Cu$_{2}$Fe$_{5}$V (space group I4/mmm)
functional: PBEsol
remark: doubtful
calculated energy band gap: 0.00 eV

ordered K$_{0.5}$Na$_{0.5}$TlCl$_{4}$ (space group I$\bar{4}$)
functional: DD-r²SCANH
calculated energy band gap: 4.88 eV

Br$_{4}$Cl$_{2}$K$_{2}$Se (space group I4/m)
functional: r²SCAN0
calculated energy band gap: 3.43 eV

AgBiCsRb (space group P2$_{1}$/m)
functional: vdW-DF3-opt2
calculated energy band gap: 0.68 eV

RuS2 (space group Pnnm)
functional: PBEsol
calculated energy band gap: 0.66 eV
expt.: RuS2 (pyrite, Pa-3): band gap 1.3 eV (indirect, approximate, optical absorption)

C$_{26}$H$_{18}$Se$_{2}$ (space group P$\bar{1}$), pressure: 4 GPa
functional: HSE06+D3
calculated energy band gap: 2.45 eV

ordered Mg$_{0.25}$Zn$_{0.5}$Hg$_{0.25}$Se (space group I$\bar{4}$)
functional: GW (G0W0 from HSE06)
calculated energy band gap: 2.30 eV

Au$_{2}$InSn (space group P4/mmm)
functional: HSE06
calculated energy band gap: 0.00 eV

NbNi$_{2}$ (space group Fd$\bar{3}$m), under biaxial strain of +1.6% in the (001) plane
functional: PBEsol+DMFT
calculated energy band gap: 0.00 eV

MoTi (space group C2/m)
functional: HSE06
calculated energy band gap: 0.00 eV

ordered Cs$_{1.5}$Rb$_{0.5}$Se (space group P$\bar{4}$m2)
functional: B3PW91
calculated energy band gap: 3.01 eV

Co$_{4}$IrTa (space group F$\bar{4}$3m), under biaxial strain of +1.5% in the (001) plane
functional: PBEsol+DMFT
calculated energy band gap: 0.00 eV